First-principles data

| Compound | Symmetry | Method | Result |
|---|---|---|---|
| CGaSc2 MAX phase | - | r2SCAN meta-GGA | interband ε2 (0.5 eV) 15; interband ε2 (0.75 eV) 18; interband ε2 (1 eV) 26; interband ε2 (1.25 eV) 18; interband ε2 (1.5 eV) 19; interband ε2 (2 eV) 13 |
| As3La6SSe2 | C2/m | r2SCAN+rVV10 | interband ε2 (3 eV) 5.1; interband ε2 (5 eV) 7.5 |
| Ge2Ho2Os | C2/m | r2SCAN meta-GGA | interband ε2 (0.5 eV) 24; interband ε2 (0.75 eV) 24; interband ε2 (1 eV) 26; interband ε2 (1.25 eV) 21; interband ε2 (1.5 eV) 20; interband ε2 (2 eV) 15 |
| AlY2Zn3 | Cm | r2SCAN meta-GGA | interband ε2 (3 eV) 12; interband ε2 (5 eV) 7.8 |
| IrRu5Tc2 | Amm2 | r2SCAN meta-GGA | interband ε2 (3 eV) 37; interband ε2 (5 eV) 9.9 |
| BS3Sc4 | Cmmm | r2SCAN meta-GGA | interband ε2 (0.5 eV) 5.3; interband ε2 (0.75 eV) 4.7; interband ε2 (1 eV) 7.6; interband ε2 (1.25 eV) 13; interband ε2 (1.5 eV) 13; interband ε2 (2 eV) 8.8 |
| Al3SiY2 | Pmm2 | r2SCAN meta-GGA | interband ε2 (0.5 eV) 28; interband ε2 (0.75 eV) 24; interband ε2 (1 eV) 15; interband ε2 (1.25 eV) 20; interband ε2 (1.5 eV) 25; interband ε2 (2 eV) 25 |
| BIrNi2 | Cmcm | r2SCAN meta-GGA | interband ε2 (3 eV) 11; interband ε2 (5 eV) 7.3 |
| CaCuSb | P63/mmc | r2SCAN meta-GGA | interband ε2 (3 eV) 11; interband ε2 (5 eV) 6.7 |
| SrAg3Ga9 | C2/m | r2SCAN meta-GGA | interband ε2 (0.5 eV) 152; interband ε2 (0.75 eV) 111; interband ε2 (1 eV) 70; interband ε2 (1.25 eV) 51; interband ε2 (1.5 eV) 41; interband ε2 (2 eV) 25 |
| AgBiCa | Pnma | r2SCAN+rVV10 | interband ε2 (0.5 eV) 2.9; interband ε2 (0.75 eV) 3.3; interband ε2 (1 eV) 4.8; interband ε2 (1.25 eV) 6.4; interband ε2 (1.5 eV) 9.0; interband ε2 (2 eV) 15 |
| HfIn2 | Cmcm | r2SCAN meta-GGA | interband ε2 (3 eV) 20; interband ε2 (5 eV) 9.3 |
| NiPSm | P63/mmc | r2SCAN meta-GGA | interband ε2 (3 eV) 6.4; interband ε2 (5 eV) 8.5 |
| AlInLa2Pd4 | P-3m1 | r2SCAN meta-GGA | interband ε2 (0.5 eV) 75; interband ε2 (0.75 eV) 39; interband ε2 (1 eV) 21; interband ε2 (1.25 eV) 13; interband ε2 (1.5 eV) 11; interband ε2 (2 eV) 8.1 |
| Ga2Nb2Ti | P4/mbm | r2SCAN meta-GGA | interband ε2 (3 eV) 16; interband ε2 (5 eV) 11 |
| GaRhSc2 | P4/mmm | r2SCAN meta-GGA | interband ε2 (0.5 eV) 19; interband ε2 (0.75 eV) 16; interband ε2 (1 eV) 23; interband ε2 (1.25 eV) 39; interband ε2 (1.5 eV) 25; interband ε2 (2 eV) 17 |